Calculated properties

Crystal & Space group & System & Method & Result \\
\hline
Co$_{4}$Mn$_{4}$SiGe$_{3}$ & Pm, no. 6 & - & DFT-PBEsol & formation energy -0.28 eV per atom \\
Te$_{2}$As$_{2}$S & P$\bar{1}$, no. 2 & two-dimensional (2D) nanosheet, 2 layers thick & mBEEF & electron affinity 5.17 eV \\
SnSi$_{3}$CGe$_{3}$(11$\bar{2}$0) slab & R3m, no. 160 & slab thickness = 5.7 Å & DFT-PBEsol & density of states within about 0.2 eV of the Fermi level 0.447 states/eV per atom \\
Ge$_{2}$BiInTe$_{5}$ & P3m1, no. 156 & $\mathrm{Al_{In}}$ defect, substitution level 1/4 & rVV10 & density of states within about 0.4 eV of the Fermi level 0.303 states/eV per atom \\